{"compound": "Ge₇SeTe₆", "space_group": "R3, No. 146", "system": "neutral Ge on the Te site (site 1 of 2), calculated in a cell of 28 atoms", "method": "DFT-r2SCAN", "mean radial displacement of the defect's first coordination shell (positive outward) [Å]": -0.192, "largest atomic shift in the host crystal [Å]": 0.296}